[r2SCAN+rVV10] O vacancy with 2 N in place of 2 O beside it near the interface of amorphous HfO2 on monolayer WS2, in the amorphous HfO2, 1.1 Å away from interface 1 (remark: one site in one model; shallow levels aren't counted; involves a charge at which two N have bonded as N2 or its anion; the defect moves or rebonds away from this site; includes a wider rearrangement of the stack): energetically favored charge state with EF at the top of the valence band of monolayer WS2 = 6 e, ground-state defect charge q with εF at the monolayer WS2 conduction-band minimum = 0.00 e